DFT results

With r²SCAN, we obtain for an O atom (bonded to 3 In and 1 Ga at 1.87 to 2.53 Å) in amorphous 2:1:1 indium-gallium-zinc oxide (pristine, quenched model 2) (remark: such values missed their lab check; a learned potential made the glass) a quadrupole coupling C_Q of ¹⁷O of 2.51 MHz and a field-gradient asymmetry η of 0.84.

Calculations on an O atom (bonded to 2 In and 1 Ga; 3.39 Å from the defect) at interstitial H (charge -1; as a hydroxyl; nearest metals Zn at 2.4 Å, Ga at 2.5 Å, In at 2.5 Å, In at 3.0 Å and Ga at 3.2 Å) in amorphous 2:2:1 indium-gallium-zinc oxide with HSE06 on r2SCAN geometries (remark: such values missed their lab check; a learned potential made the glass; it may ionize in a larger cell; metals trap two of the electrons, and in HSE06 such forms are almost never as stable as charge +1) yield a quadrupole coupling C_Q of ¹⁷O of 5.61 MHz.

With HSE06 on r2SCAN geometries, we obtain for an O atom (bonded to 1 In, 2 Ga and 1 Zn; to 2 Ga and 1 Zn without the defect; 2.87 Å from the defect) at an O vacancy holding one H (charge -1; as H on metal; the missing O was bonded to 3 In and 1 Ga; nearest metals Ga at 1.6 Å, In at 2.2 Å, In at 2.4 Å, In at 2.5 Å and Ga at 3.4 Å) in amorphous In-Ga-Zn oxide (In:Ga:Zn = 2:1:2) (remark: such values missed their lab check; a learned potential made the glass; it may ionize in a larger cell; metals trap two of the electrons, and in HSE06 such forms are almost never as stable as charge +1; includes a lasting rearrangement of the glass) a quadrupole coupling C_Q of ¹⁷O of 3.76 MHz.

With r²SCAN, we obtain for an O atom (bonded to 3 Ga and 1 Zn; 2.53 Å from the defect) at an O vacancy holding one H (charge +1; as H on metal; the missing O was bonded to 3 Ga; nearest metals Ga at 1.8 Å, Ga at 2.2 Å, Ga at 2.4 Å, Ga at 3.3 Å and Ga at 3.5 Å) in gallium zinc oxide (amorphous, 5 Ga per 1 Zn) (remark: such values missed their lab check; a learned potential made the glass) a quadrupole coupling C_Q of ¹⁷O of 4.26 MHz and a field-gradient asymmetry η of 0.58.

With r2SCAN with semicore states, we obtain for an O atom (bonded to 1 In, 2 Ga and 1 Zn at 1.88 to 2.28 Å) in a-InGaZnO4 cooled at a rate of 270 × 10¹² K/s (pristine, quenched model 6) (remark: such values missed their lab check; a learned potential made the glass) a quadrupole coupling C_Q of ¹⁷O of 3.45 MHz.

Calculations on an O atom (of a hydroxyl; neighbours Zn at 2.01 Å (which has 4 O), In at 2.17 Å (5 O), Zn at 2.32 Å (5 O); H at 0.990 Å; 0.99 Å from the defect) at interstitial H (charge +1; as a hydroxyl; nearest metals Zn at 2.4 Å, Zn at 2.4 Å, In at 2.5 Å, Zn at 2.8 Å and In at 2.9 Å) in amorphous In-Ga-Zn oxide (In:Ga:Zn = 5:1:6) with HSE06 on r2SCAN geometries (remark: such values missed their lab check; a learned potential made the glass) yield a quadrupole coupling C_Q of ¹⁷O of -4.24 MHz and a field-gradient asymmetry η of 0.49.

Calculations on an O atom (bonded to 3 In and 1 Zn at 2.09 to 2.34 Å) in amorphous In-Zn oxide (In:Zn = 1:1) (defect-free, quenched sample 4) with r2SCAN with semicore states (remark: such values missed their lab check; a learned potential made the glass) yield a quadrupole coupling C_Q of ¹⁷O of 3.47 MHz.

Calculations on an O atom (bonded to 1 In and 2 Ga; 3.19 Å from the defect) at interstitial H (charge +1; as a hydroxyl; nearest metals In at 2.3 Å, In at 2.5 Å, In at 2.6 Å, Ga at 2.6 Å and In at 3.2 Å) in amorphous 5:1:3 indium-gallium-zinc oxide with LAK on r2SCAN geometries (remark: such values missed their lab check; a learned potential made the glass) yield a quadrupole coupling C_Q of ¹⁷O of 4.33 MHz.